{"formula": "dehydrated surface of amorphous SiO2 bearing strained, exposed Si centers and 1.4 free OH groups per square nanometer", "case": "reaction [C2H6N]* + MoO2Cl2 → Cl* + [C2H6N]MoO2Cl at a full inhibitor layer of (dimethylamino)trimethylsilane (bound by SiMe3(NMe2) → SiC3H9* + C2H6N*; 0.7 per nm²), surface cell area 1.45 nm²", "xc": "r2SCAN+rVV10", "remark": "not checked against measurements; one patch of a glass that a learned potential made; the slab has a lower form", "transition-state energy relative to the separated reactants [eV]": 1.08, "E_TS − E_IS, with the adsorbed state as initial state (IS) [eV]": 1.95, "E(adsorbed products) − E(separated reactants) [eV]": -0.67, "reaction energy including product desorption, relative to the separated reactants [eV]": 0.05}
{"formula": "pristine (100) surface of TiN", "case": "reaction [C4H7O]* + Ru(dmbd)(CO)3 → [C4H7O]Ru(dmbd)(CO)2* + CO (Ru(dmbd)(CO)3 = tricarbonyl(2,3-dimethylbutadiene)ruthenium) at a full inhibitor layer of butanal (bound by butanal → C4H7O* + ½ H2; 5.6 per nm²), less one molecule per cell,, surface cell area 1.78 nm²", "xc": "rev-vdW-DF2//r2SCAN+rVV10", "remark": "not checked against measurements; from a constrained structure, not a true saddle", "transition-state energy relative to the separated reactants [eV]": 3.48}
{"formula": "amorphous ZrO2", "case": "reaction Zr-O + H2O → Zr-OH + H-O of one molecule with one Zr-O bond, at one 2.05 Å bond picked as typical, with the attacked Zr bonded to 6 O, and the leaving O to 3 Zr at angles of 99° and 125° to the bond", "xc": "r2SCAN on r2SCAN+rVV10 geometries", "remark": "barely checked against measurements; a learned potential made the glass; other bonds change too; probably about 0.2 eV too low, to judge by coupled cluster on molecules; the search is unsure in glasses with a metal; the attacked bond doesn't fully break", "TS energy (relative to the isolated molecule and bare glass) [eV]": 2.06}
{"formula": "clean C54-TiSi2(001)", "case": "reaction [C6H6N]* + HfCl4 → Cl* + [C6H6N]HfCl3 at a full inhibitor layer of aniline (bound by aniline → C6H6N* + H*; 4.5 per nm²), less one molecule per cell,, surface cell area 1.57 nm²", "xc": "optB88-vdW//r2SCAN+rVV10", "remark": "not checked against measurements; from a constrained structure, not a true saddle; the products lie above the transition state; the slab has a lower form", "transition-state energy relative to the separated reactants [eV]": -0.35}
{"formula": "vitreous Si2N2O", "case": "reaction Si-O + H2O → Si-OH + H-O of one molecule with one Si-O bond, a single typical 1.64 Å bond between the attacked Si (bound to 1 O, 3 N) and the leaving O (bound to 2 Si, bond angle 128°)", "xc": "rev-vdW-DF2 on r2SCAN+rVV10 geometries", "remark": "barely checked against measurements; a learned potential made the glass; probably about 0.2 eV too low, to judge by coupled cluster on molecules; the attacked bond doesn't fully break", "TS energy (relative to the isolated molecule and bare glass) [eV]": 2.33, "E_a (from the molecule's lowest state next to the bond) [eV]": 2.37}
{"formula": "clean W(110)", "case": "reaction Hf(NMe2)4 → Hf(NMe2)3* + NMe2* (Hf(NMe2)4 = tetrakis(dimethylamido)hafnium) at a full inhibitor layer of ethanol (bound by EtOH → C2H5O* + ½ H2; 6.7 per nm²), surface cell area 1.48 nm²", "xc": "optB88-vdW//r2SCAN+rVV10", "remark": "not checked against measurements; a higher saddle may lie on the way; the inhibitors move aside, over an unknown barrier", "transition-state energy relative to the separated reactants [eV]": 3.14, "E_TS − E_IS, with the adsorbed state as initial state (IS) [eV]": 4.07, "change in transition-state energy on inhibition, inhibited minus uninhibited, most favourable site on each surface [eV]": 6.10}
{"formula": "a-SiO2 (1 OH per 6 Si, Si36O75H6 supercell)", "case": "reaction Si-O + H2O → Si-OH + H-O of one molecule with one Si-O bond, single 1.63 Å bond picked for low TS energy, attacked Si 4-fold coordinated by O, leaving O 2-fold coordinated by Si, bond angle at that O 138°", "xc": "r2SCAN on r2SCAN+rVV10 geometries", "remark": "barely checked against measurements; the glass is a bond-switching model; probably about 0.2 eV too low, to judge by coupled cluster on molecules", "TS energy (relative to the isolated molecule and bare glass) [eV]": 0.48, "E_a (from the molecule's lowest state next to the bond) [eV]": 0.73}
{"formula": "amorphous Si3N4 with 4.3 NH2 and 4.3 NH per nm²", "case": "reaction Ru(tmm)(CO)3 → Ru(tmm)(CO)2* + CO (Ru(tmm)(CO)3 = tricarbonyl(trimethylenemethane)ruthenium) at a full inhibitor layer of 2,2,6,6-tetramethyl-3,5-heptanedione (enol) (bound by Hthd + NH2* → C11H19O2* + NH3; 1.7 per nm²), 1.16 nm² cell", "xc": "ωB97M-V//r2SCAN+rVV10", "remark": "not checked against measurements; from a constrained structure, not a true saddle; its edge-sharing tetrahedra may be unusually reactive; one patch of a glass that a learned potential made; the slab has a lower form", "transition-state energy relative to the separated reactants [eV]": 4.25, "E_TS − E_IS, with the adsorbed state as initial state (IS) [eV]": 4.84, "change in transition-state energy on inhibition, inhibited minus uninhibited, most favourable site on each surface [eV]": 3.40}
{"formula": "amorphous HfO2 with 6.7 OH per 100 Å² of surface", "case": "reaction [C6H6N]* + Hf(MeCp)2Me(OMe) → Me* + [C6H6N]Hf(MeCp)2(OMe) (Hf(MeCp)2Me(OMe) = methoxo(methyl)bis(methylcyclopentadienyl)hafnium) at a full inhibitor layer of aniline (bound by aniline + OH* → C6H6N* + H2O; 4.2 per nm²), surface cell area 1.19 nm²", "xc": "ωB97M-V//r2SCAN+rVV10", "remark": "not checked against measurements; a higher saddle may lie on the way; from a constrained structure, not a true saddle; one patch of a glass that a learned potential made", "transition-state energy relative to the separated reactants [eV]": 1.55, "E_TS − E_IS, with the adsorbed state as initial state (IS) [eV]": 2.49}
{"formula": "clean Ru(0001)", "case": "reaction Ru(chd)(CO)3 → Ru(chd)(CO)3* (between the inhibitors; Ru(chd)(CO)3 = tricarbonyl(1,3-cyclohexadiene)ruthenium) at a full inhibitor layer of pyridine (bound by pyridine → pyridine*; 2.5 per nm²), surface cell area 1.57 nm²", "xc": "rev-vdW-DF2//r2SCAN+rVV10", "remark": "not checked against measurements; the inhibitors move aside, over an unknown barrier; the top may be a constrained point on the way into the layer", "transition-state energy relative to the separated reactants [eV]": 0.81, "E_TS − E_IS, with the adsorbed state as initial state (IS) [eV]": 1.38}
{"formula": "clean Cu(111)", "case": "reaction Hf(NMe2)4 → C8H23HfN4* + H* (by C-H scission; Hf(NMe2)4 = tetrakis(dimethylamido)hafnium) at a full inhibitor layer of hexanethiol (bound by HexSH → C6H13S* + ½ H2; 6.1 per nm²), less one molecule per cell,, surface cell area 1.48 nm²", "xc": "r2SCAN+rVV10", "remark": "not checked against measurements; a structure isn't fully relaxed; a surface atom is drawn up, over an unknown barrier; from a constrained structure, not a true saddle; includes a rearrangement of the surface; the inhibitors move aside, over an unknown barrier", "transition-state energy relative to the separated reactants [eV]": 2.99, "E_TS − E_IS, with the adsorbed state as initial state (IS) [eV]": 3.55}
{"formula": "amorphous WO3 slab with a surface OH density of 4.1 per nm², modeling the native oxide on tungsten", "case": "reaction [C2H3O2]* + MoO2Cl2 → Cl* + [C2H3O2]MoO2Cl at a full inhibitor layer of acetic acid (bound by AcOH + OH* → C2H3O2* + H2O; 3.4 per nm²), surface cell area 1.46 nm²", "xc": "optB88-vdW//r2SCAN+rVV10", "remark": "not checked against measurements; one patch of a glass that a learned potential made", "transition-state energy relative to the separated reactants [eV]": 1.18, "E_TS − E_IS, with the adsorbed state as initial state (IS) [eV]": 2.17, "E(adsorbed products) − E(separated reactants) [eV]": -0.24, "reaction energy including product desorption, relative to the separated reactants [eV]": 0.27}
{"formula": "amorphous Si40O40N18C10H14 cell representing SiOCN with 11 at.% H", "case": "reaction Si-C + NH3 → Si-NH2 + H-C of one molecule with one Si-C bond, for cleavage of one typical 1.88 Å bond between the Si under attack (bound to 2 O, 1 N, 1 C) and the departing C (bound to 2 H, 2 Si, at 106°, 106° and 129° to that bond)", "xc": "PBE0-D3(BJ) on r2SCAN+rVV10 geometries", "remark": "barely checked against measurements; the glass is a bond-switching model; probably about 0.2 eV too low, to judge by coupled cluster on molecules", "TS energy (relative to the isolated molecule and bare glass) [eV]": 2.14, "E_a (from the molecule's lowest state next to the bond) [eV]": 2.15}
{"formula": "amorphous Al2O3 with 7.2 OH per 100 Å² of surface", "case": "reaction [C6H6N]* + HfCl4 → Cl* + [C6H6N]HfCl3 at a full inhibitor layer of aniline (bound by aniline + OH* → C6H6N* + H2O; 4.5 per nm²), surface cell area 1.11 nm²", "xc": "optB88-vdW//r2SCAN+rVV10", "remark": "not checked against measurements; from a constrained structure, not a true saddle; one patch of a glass that a learned potential made; the constraint may raise the top; the slab has a lower form; the true top may be higher", "transition-state energy relative to the separated reactants [eV]": 1.84, "E_TS − E_IS, with the adsorbed state as initial state (IS) [eV]": 2.30}
{"formula": "clean GaN(10-10) with one In atom substituted at the nearest same-type surface site not bonded to the reaction site", "case": "reaction NH3(g) → NH2* + H* (dissociative adsorption; NH2 goes to the Ga atom and H to the N atom) at two bonded surface atoms (bare Ga and bare N), 1.32 nm² supercell", "xc": "r2SCAN+rVV10", "remark": "this method missed its lab check on barriers", "transition-state energy relative to the separated reactants [eV]": -0.76, "reverse activation energy [eV]": 1.86}
{"formula": "bare Mo(110)", "case": "reaction [C4H10N]* + MoCl5 → Cl* + [C4H10N]MoCl4 at a full inhibitor layer of butylamine (bound by BuNH2 → C4H10N* + ½ H2; 5.9 per nm²), 1.54 nm² cell", "xc": "rev-vdW-DF2//r2SCAN+rVV10", "remark": "not checked against measurements; the top may be a constrained point on the way into the layer", "transition-state energy relative to the separated reactants [eV]": 1.26}
{"formula": "amorphous Ta2O5 with 4.7 OH per 100 Å² of surface", "case": "reaction O-H* + Ru(tmm)(CO)3 → O-Ru(CO)3(tmm·H)* (Ru(tmm)(CO)3 = tricarbonyl(trimethylenemethane)ruthenium) at a full inhibitor layer of trimethoxy(propyl)silane (bound by Si(nPr)(OMe)3 + H* → SiC5H13O2* + CH4O; 1.6 per nm²), surface cell area 1.27 nm²", "xc": "optB88-vdW//r2SCAN+rVV10", "remark": "not checked against measurements; a higher saddle may lie on the way; an unconfirmed saddle; one patch of a glass that a learned potential made; the slab has a lower form", "transition-state energy relative to the separated reactants [eV]": 0.55, "E_TS − E_IS, with the adsorbed state as initial state (IS) [eV]": 1.44, "change in transition-state energy on inhibition, inhibited minus uninhibited, most favourable site on each surface [eV]": 0.49}
{"formula": "organosilica glass (SiCOH) with Si:CH3 = 3:2 (model composition Si27C18O45H54)", "case": "reaction Si-O + HBr → Si-Br + H-O of one molecule with one Si-O bond, one bond chosen for a low TS, 1.63 Å long, coordination 3 O + 1 C at the attacked Si and 2 Si at the leaving O, angle at that O 140°", "xc": "rev-vdW-DF2 on r2SCAN+rVV10 geometries", "remark": "barely checked against measurements; the glass is a bond-switching model; probably about 0.2 eV too low, to judge by coupled cluster on molecules", "TS energy (relative to the isolated molecule and bare glass) [eV]": 0.76, "E_a (from the molecule's lowest state next to the bond) [eV]": 1.09}
{"formula": "H-free a-SiO_xC_y with 9 at.% C (cell composition Si42C10O64)", "case": "reaction Si-O + NH3 → Si-NH2 + H-O of one molecule with one Si-O bond, a single typical 1.66 Å bond between the attacked Si (bound to 3 O, 1 C) and the leaving O (bound to 2 Si, bond angle 129°)", "xc": "r2SCAN on r2SCAN+rVV10 geometries", "remark": "barely checked against measurements; the glass is a bond-switching model; probably about 0.2 eV too low, to judge by coupled cluster on molecules", "TS energy (relative to the isolated molecule and bare glass) [eV]": 1.63}
{"formula": "Si(100)-2×1:H, with a single H on every dimer atom", "case": "reaction Si-H* + MoO2Cl2 → Si-Cl* + MoHO2Cl at a full inhibitor layer of butylphosphonic acid (bound by BuPO3H2 + H* → PC4H10O3* + H2; 5.1 per nm²), surface cell area 1.18 nm²", "xc": "rev-vdW-DF2//r2SCAN+rVV10", "remark": "not checked against measurements; a higher saddle may lie on the way; from a constrained structure, not a true saddle; the true top may be higher", "transition-state energy relative to the separated reactants [eV]": 2.54, "E_TS − E_IS, with the adsorbed state as initial state (IS) [eV]": 2.82, "change in transition-state energy on inhibition, inhibited minus uninhibited, most favourable site on each surface [eV]": 1.99}
{"formula": "amorphous Si28B24N54C8H10 cell representing SiBCN with 8 at.% H", "case": "reaction Si-N + H2 → Si-H + H-N of one molecule with one Si-N bond, at one 1.9 Å bond picked for a low product, with the attacked Si bonded to 3 N and 1 C, and the leaving N to 1 B and 2 Si at angles of 103° and 154° to the bond", "xc": "rev-vdW-DF2 on r2SCAN+rVV10 geometries", "remark": "barely checked against measurements; the glass is a bond-switching model; other bonds change too; this glass's gap and easiest reactions may be those of defects; probably about 0.2 eV too low, to judge by coupled cluster on molecules", "TS energy (relative to the isolated molecule and bare glass) [eV]": 1.56, "E_a (from the molecule's lowest state next to the bond) [eV]": 0.09}
{"formula": "surface-fluorinated wurtzite ZnO(10-10), θ(F) = 11.9 nm⁻²", "case": "ligand transfer F* + NbCl5 → Cl* + NbFCl4, which hands Cl to a top Zn atom (originally bonded to 4 F and 1 O), 1.34 nm² supercell", "xc": "rev-vdW-DF2//r2SCAN+rVV10", "remark": "r2SCAN+rVV10 missed its lab check on barriers; a higher saddle may lie on the way; a lower path may exist; much of the barrier may be the way back from a partly reacted state; the surface is metastable, as it has a lower form", "transition-state energy relative to the separated reactants [eV]": -1.13, "reverse barrier from the adsorbed products [eV]": 0.36, "overall barrier including desorption (largest rise from any state to a later one) [eV]": 0.75}
{"formula": "wurtzite-structure (B4) CoO(0001) with 5.7 bridging OH per nm², standing in for the native oxide of cobalt", "case": "reaction O-H* + HfCl4 → O-HfCl3* + HCl at a full inhibitor layer of butanethiol (bound by BuSH + OH* → C4H9S* + H2O; 5.7 per nm²), less one molecule per cell,, surface cell area 1.40 nm²", "xc": "rev-vdW-DF2//r2SCAN+rVV10", "remark": "not checked against measurements; from a constrained structure, not a true saddle; the top may be a constrained point on the way into the layer; this method nearly closes the oxide's gap", "transition-state energy relative to the separated reactants [eV]": 0.36, "change in transition-state energy on inhibition, inhibited minus uninhibited, most favourable site on each surface [eV]": 2.42}
{"formula": "amorphous TiO2 with 4.1 OH per 100 Å² of surface", "case": "reaction O-H* + Hf(NMe2)4 → O-Hf(NMe2)3* + HNMe2 (Hf(NMe2)4 = tetrakis(dimethylamido)hafnium) at a full inhibitor layer of trimethoxy(propyl)silane (bound by Si(nPr)(OMe)3 + H* → SiC5H13O2* + CH4O; 2.0 per nm²), surface cell area 1.46 nm²", "xc": "optB88-vdW//r2SCAN+rVV10", "remark": "not checked against measurements; from a constrained structure, not a true saddle; one patch of a glass that a learned potential made; other bonds change too; the top may be a constrained point on the way into the layer", "transition-state energy relative to the separated reactants [eV]": -0.62, "E_TS − E_IS, with the adsorbed state as initial state (IS) [eV]": 0.61, "change in transition-state energy on inhibition, inhibited minus uninhibited, most favourable site on each surface [eV]": 1.55}